Computed values

1. Li2SnSe3 (space group Cc): HSE06 calculated E_g^dir 2.17 eV
2. Lu2BiO2F5 (space group Imm2): HSE06 calculated E_g^dir 5.77 eV, calculated density 8.99 g/cc, energy above the lowest-energy combination of other phases 202 meV per atom
3. SrTa2O6 (space group P-31m): HSE06 calculated E_g^dir 6.10 eV, calculated band gap with SOC 6.05 eV, calculated density 6.95 g/cc, energy above the lowest-energy combination of other phases 16 meV per atom [experiment: SrTa2O6 (orthorhombic, Pnma): band gap = 4.4 eV]
4. NaMn(CN)3 (space group R-3): r2SCAN calculated E_g^dir 0.61 eV